Calculated properties

With a mean-field microkinetic model on RPBE//rev-vdW-DF2 (worse than guessing on published processes), we obtain for thermal atomic layer deposition of ruthenium from Ru(acac)2(CO)2 and O3 on the Ru(10-11) surface (doses: 10 Pa for 2 s then 100 Pa for 10 s, with 5 s purges, acac: acetylacetonate) (remark: this model missed its lab check; the precursor already loosens a ligand as it lands; the model has no sink for the precursor's carbon, so any that stays limits growth; saturation is unsure, as dense layers rebuild the surface; no growth of Ru, with solid RuO2 favoured; that may be false, as this functional puts deposition too far uphill) a net Ru growth per cycle (100 °C) of 0.00 atoms/nm² and a net Ru growth per cycle (200 °C) of 0.0054 atoms/nm².